1. C2CuN2Se2 (space group C2/m), at 1 GPa: r²SCAN+D4 (remark: doubtful) near-Fermi-level density of states (DOS, window half-width ≈ 0.2 eV) 0.265 states/eV per atom, highest spin moment of any atom 0.187 μ_B
2. MoPtGa (space group Cmmm), uniaxially strained by +2% along [100]: HISS+SOC near-Fermi-level density of states (DOS, window half-width ≈ 0.2 eV) 0.435 states/eV per atom
3. RuPtNiAl (space group F-43m): rVV10 (remark: doubtful: the average over energy may be far from the value at the Fermi level itself, and can even change the other way) near-Fermi-level density of states (DOS, window half-width ≈ 0.2 eV) 1.581 states/eV per atom
4. Pb4SiC3 (space group P-6m2): LDA near-Fermi-level density of states (DOS, window half-width ≈ 0.2 eV) 0.458 states/eV per atom
5. LuCoNiAs2 (space group P4/nmm), cell parameters taken from LaCoNiAs2: SOGGA near-Fermi-level density of states (DOS, window half-width ≈ 0.2 eV) 0.587 states/eV per atom
6. Mn3Si (space group Pm-3n), at 4 GPa: OFR2 near-Fermi-level density of states (DOS, window half-width ≈ 0.2 eV) 1.257 states/eV per atom, spin polarization near EF 43.92 %, highest spin moment of any atom 0.737 μ_B [observed: Mn3Si (DO3, Fm-3m) at ambient pressure: ordered moment = 1.72 μB (for Mn, B site)]
7. Sc4PbTe3 (space group Pm-3m): GAM near-Fermi-level density of states (DOS, window half-width ≈ 0.2 eV) 0.575 states/eV per atom, shear modulus (VRH average) 23.11 GPa, modulus of elasticity (Hill average) 60.61 GPa, c11 123.7 GPa, c12 18.37 GPa, c44 12.32 GPa
8. MnB4 (space group Immm): LDA near-Fermi-level density of states (DOS, window half-width ≈ 0.2 eV) 0.208 states/eV per atom, spin polarization near EF -3.54 %, highest spin moment of any atom 0.491 μ_B
9. In2Cu2BiSb (space group P-4m2), at 1 GPa: r2SCAN (remark: doubtful: the k-mesh, or the interpolation on it, may be too coarse) near-Fermi-level density of states (DOS, window half-width ≈ 0.2 eV) 0.463 states/eV per atom
10. Nb5Mo4Fe (space group P4/mmm): AM05 near-Fermi-level density of states (DOS, window half-width ≈ 0.2 eV) 0.678 states/eV per atom, spin polarization near EF 7.80 %, highest spin moment of any atom 1.069 μ_B
11. PdPt3In4 (space group Im-3m), +1.5% uniaxial strain along [110], other dimensions held: HISS+SOC near-Fermi-level density of states (DOS, window half-width ≈ 0.2 eV) 0.282 states/eV per atom, strain energy 2.846 meV per atom, σ (uniaxial, tension positive) 3.266 GPa
12. Cr2B3 (space group Cmcm), -1% uniaxial strain along [010]: BEEF-vdW near-Fermi-level density of states (DOS, window half-width ≈ 0.2 eV) 0.685 states/eV per atom, strain energy 1.430 meV per atom, σ (uniaxial, tension positive) -5.384 GPa